First-principles data

amorphous Y0.8Ca0.2O1.4/GaN was studied in r²SCAN with hybrid band edges (remark: a learned potential made the glass), where its VBO (GaN − Y0.8Ca0.2O1.4) equals 0.956 eV.

Sn_Si at the WSi2(110)/Si(111) interface (0.49×10¹⁴ cm⁻²) was studied in DFT-r2SCAN (remark: the contact is strongly strained; an idealized interface; this method failed its lab check), where its E_seg (from bulk Si) equals -0.23 eV and its energy to transfer the dopant from the WSi2 interior to the interface equals -2.45 eV.